Computed values

HSE06 on r2SCAN geometries predicts that a Ga atom (bonded to 4 O; 2.57 Å from the defect) at interstitial H (charge -1; as a hydroxyl; nearest metals Ga at 2.6 Å, In at 2.7 Å, Ga at 2.8 Å, Ga at 2.9 Å and Ga at 3.2 Å) in amorphous In-Ga mixed oxide with a molar In-to-Ga ratio of 1:5 (remark: such values missed their lab check; a learned potential made the glass; metals trap two of the electrons, and in HSE06 such forms are almost never as stable as charge +1; includes a lasting rearrangement of the glass) has a ⁷¹Ga QCC (C_Q) of -13.4 MHz.

HSE06 on r2SCAN geometries gives a Ga atom (bonded to 5 O; 3.92 Å from the defect) at interstitial H (charge -1; as a hydroxyl; nearest metals Ga at 2.5 Å, Ga at 2.6 Å, In at 2.7 Å, In at 3.2 Å and Ga at 3.2 Å) in amorphous In-Ga mixed oxide with a molar In-to-Ga ratio of 1:2 (remark: such values missed their lab check; a learned potential made the glass; metals trap two of the electrons, and in HSE06 such forms are almost never as stable as charge +1) a ⁷¹Ga QCC (C_Q) of -18.2 MHz.

r²SCAN gives a Ga atom (bonded to 5 O; 2.88 Å from the defect) at interstitial H (charge -1; as H on metal; nearest metals Ga at 1.6 Å, Ga at 1.9 Å, Ga at 2.9 Å, Ga at 3.0 Å and Ga at 3.4 Å) in glassy Ga2O3 (remark: such values missed their lab check; a learned potential made the glass; usually not the lowest form at this charge; includes a lasting rearrangement of the glass) a ⁷¹Ga QCC (C_Q) of -10.0 MHz and an electric-field-gradient (EFG) asymmetry η of 0.84.

r²SCAN predicts that a Ga atom (with a share of the trapped electrons; neighbours O at 1.89, 1.91 and 1.94 Å; nearest metal Ga at 2.72 Å; 1.71 Å from the defect) at an O vacancy (charge 0; the missing O was bonded to 2 Ga and 1 Zn; nearest metals Ga at 1.5 Å, Ga at 1.7 Å, Zn at 2.6 Å, Zn at 3.2 Å and Ga at 3.6 Å) in amorphous Ga-Zn mixed oxide with a molar Ga-to-Zn ratio of 2:1 (remark: such values missed their lab check; a learned potential made the glass; the sign means little, as η is near 1) has a ⁷¹Ga QCC (C_Q) of 16.9 MHz and an electric-field-gradient (EFG) asymmetry η of 0.82.

r²SCAN gives a Ga atom (bonded to 4 O; 2.36 Å from the defect) at interstitial H (charge -1; as a hydroxyl; nearest metals Ga at 2.4 Å, Zn at 2.5 Å, In at 2.6 Å, In at 2.8 Å and In at 2.9 Å) in a-In–Ga–Zn–O with cation ratio In:Ga:Zn = 3:1:1 (remark: such values missed their lab check; a learned potential made the glass; it may ionize in a larger cell; metals trap two of the electrons, and in HSE06 such forms are almost never as stable as charge +1; includes a lasting rearrangement of the glass) a ⁷¹Ga QCC (C_Q) of 25.3 MHz and an electric-field-gradient (EFG) asymmetry η of 0.22.

r²SCAN gives a Ga atom (bonded to 4 O; 2.52 Å from the defect) at interstitial H (charge -1; as a hydroxyl; nearest metals Zn at 2.5 Å, Ga at 2.5 Å, Ga at 2.6 Å, Zn at 2.9 Å and Ga at 3.1 Å) in amorphous In-Ga-Zn oxide (In:Ga:Zn = 1:2:1) (remark: such values missed their lab check; a learned potential made the glass; it may ionize in a larger cell; metals trap two of the electrons, and in HSE06 such forms are almost never as stable as charge +1; includes a lasting rearrangement of the glass) a ⁷¹Ga QCC (C_Q) of 8.7 MHz and an electric-field-gradient (EFG) asymmetry η of 0.47.

r²SCAN gives a Ga atom (bonded to 4 O; 2.80 Å from the defect) at interstitial H (charge -1; as a hydroxyl; nearest metals Zn at 2.3 Å, In at 2.5 Å, Ga at 2.8 Å, In at 3.0 Å and Zn at 3.2 Å) in a-In–Ga–Zn–O with cation ratio In:Ga:Zn = 5:1:6 (remark: such values missed their lab check; a learned potential made the glass; it may ionize in a larger cell; metals trap two of the electrons, and in HSE06 such forms are almost never as stable as charge +1; includes a lasting rearrangement of the glass) a ⁷¹Ga QCC (C_Q) of -7.5 MHz and an electric-field-gradient (EFG) asymmetry η of 0.53.

LAK on r2SCAN geometries gives a Ga atom (bonded to 4 O; 3.24 Å from the defect) at interstitial H (charge +1; as a hydroxyl; nearest metals Ga at 2.4 Å, Ga at 2.4 Å, Ga at 2.4 Å, Ga at 2.5 Å and Ga at 2.9 Å) in amorphous Ga-Zn oxide (Ga:Zn = 5:1) (remark: such values missed their lab check; a learned potential made the glass) a ⁷¹Ga QCC (C_Q) of -11.0 MHz.